Calculated properties

C4H8N10O8 (P-1) was studied in DFT-r2SCAN (remark: doubtful), where its directionally averaged hole effective mass (harmonic mean) equals 6.772 mₑ. double perovskite LiLa2RuO6 (+2.4% biaxial strain in the (001) plane) was studied in DFT-PBEsol (remark: doubtful: the gap is so narrow that the bands may be inverted), where its directionally averaged hole effective mass (harmonic mean) equals 2.221 mₑ. Mg2LaTaO6 (R-3) (+2% uniaxial strain along [11-20]) was studied in N12 (remark: doubtful), where its directionally averaged hole effective mass (harmonic mean) equals 2.915 mₑ. CCl3F3Pb (C2/m) was studied in rVV10, where its directionally averaged hole effective mass (harmonic mean) equals 2.985 mₑ. Within PBEsol+D3(BJ), Ge2H6O2S (Cmcm) is found to have a directionally averaged hole effective mass (harmonic mean) of 1.449 mₑ. Within rVV10, C8H9FN2O3 (P-1) (remark: doubtful) is found to have a directionally averaged hole effective mass (harmonic mean) of 2.882 mₑ. Within DFT-PBEsol, LaLuO3 (P3m1) (-0.8% biaxial strain in the (11-20) plane) is found to have a directionally averaged hole effective mass (harmonic mean) of 1.148 mₑ, an E(ε) − E(0) of 0.999 meV per atom and an average in-plane stress (σxx + σyy)/2 (tensile > 0) of -1.237 GPa. Ba2Sr2Se3Te (Pmmm) (+1% biaxial strain in the (001) plane) was studied in DFT-PBEsol, where its directionally averaged hole effective mass (harmonic mean) equals 0.407 mₑ, its E(ε) − E(0) equals 1.340 meV per atom and its average in-plane stress (σxx + σyy)/2 (tensile > 0) equals 0.744 GPa. Within DFT-r2SCAN, SrTiV2O8 (P-3) (on the lattice of SrGeV2O8) (remark: doubtful) is found to have a directionally averaged hole effective mass (harmonic mean) of 5.342 mₑ. Within DFT-PBEsol, rocksaline MgWN2 (+2% biaxial strain in the (0001) plane, other dimensions held) is found to have a directionally averaged hole effective mass (harmonic mean) of 0.359 mₑ, an E(ε) − E(0) of 16.87 meV per atom and an average in-plane stress (σxx + σyy)/2 (tensile > 0) of 14.21 GPa. Be4ZnTe5 (I-4m2) was studied in mBEEF, where its directionally averaged hole effective mass (harmonic mean) equals 0.325 mₑ. Within r2SCAN+D4, C7H8S (P2_1) is found to have a directionally averaged hole effective mass (harmonic mean) of 5.220 mₑ.